We ran DFT-PBE on tetragonal TaCrO4 [I4_1md, no. 109] (ferromagnetic) and found that its net magnetic moment μ is 0.50 Bohr magnetons per atom.

We ran EAM (force field) on orthorhombic NiPdPtFe9 [Amm2, no. 38] (remark: without LO-TO splitting) and found that its highest optical phonon frequency at Γ is 267 cm⁻¹.

When hexagonal Ag3Co [P-6m2, no. 187] (+2% biaxial strain in (0001), no Poisson relaxation) is calculated with EAM (force field), the energy relative to the unstrained structure is 10.36 meV/atom and the half-trace of the in-plane stress tensor (compression negative) is 5.007 GPa.

We ran DFT-PBE on tetragonal TiSnSr2O6 [I4/m, no. 87] and found that its atomic volume is 13.1 A^3/atom.

When cubic AlCu2Ag [F-43m, no. 216] is calculated with DFT-PBE, the crystallographic density Dx is 7.716 g/cm^3, the average nearest-neighbour interatomic distance is 2.636 Å, the unit-cell parameter a is 6.087 Å and the mean Al-site bond distance (CN = 8) is 2.636 Å.

We ran DFT-PBEsol on monoclinic Al3In3P2As4 [Cm, no. 8] (biaxial ε∥ = -0.8%, (010) plane) and found that its atomic volume is 24.3 A^3/atom.

We ran DFT (LDA) on Hf4SO7 [P1] (-2% uniaxial strain along [010]) and found that its atomic volume is 11.4 A^3/atom.

When Ti3V2Si3 [P63/mcm] (-1.5% biaxial strain in the (10-10) plane) is calculated with PW91, the calculated band gap is 0.00 eV.

When hexagonal Al2NI [P-6m2, no. 187] is calculated with r2SCAN+rVV10, the electronic density of states near the Fermi level (within about 0.2 eV) is 0.155 states/eV per atom.

When trigonal ordered GaTe0.5Se0.25S0.25 [P3m1, no. 156] is calculated with PBEsol+D3(BJ), the mh* (harmonic average over directions) is 0.193 m_e.

We ran MACE-MPA-0 (machine-learned potential) on Sr3CuFe2O6 [P4/mmm] (+2.25% uniaxial strain along [100]) and found that its atomic volume is 14.4 A^3/atom.

We ran DFT-PBE on orthorhombic PdCo3 [Imm2, no. 44] (ferromagnetic) and found that its net magnetic moment μ is 1.40 Bohr magnetons per atom.

When monoclinic RuMoTi2 [P2/m, no. 10] (lattice parameters set to Ti2MoFe values) is calculated with DFT-PBE, the electronic density of states near the Fermi level (within about 0.2 eV) is 1.040 states/eV per atom and the ⟨vF⟩ is 3.715 10⁵ m/s.

We ran PBE+rVV10L on stannite HgCu2GeS4 [I-42m, no. 121] (remark: doubtful: it includes the strain energy of another functional's geometry) and found that its formation energy from the elements is -0.33 eV per atom.

When hexagonal MnLaSi3 [P6_3/mmc, no. 194] is calculated with DFT-PBE, the largest on-site spin moment is 1.460 Bohr magnetons.

We ran GW (G0W0 from PBEsol) on rhombohedral Bi2Te2Se [R3m, no. 160] (uniaxial [1-100] strain of +1.6%) and found that its calculated smallest valence-to-conduction band gap at the same k-point is 0.561 eV. In experiments on Bi2Te2Se (R-3m), the band gap is 0.3 eV (n-type).